Computed values

formula, symmetry, functional, D(E) averaged from about 0.2 eV below to about 0.2 eV above E_F [states/eV per atom]
TiSn2Se6, R-3, vdW-DF-cx, 0.498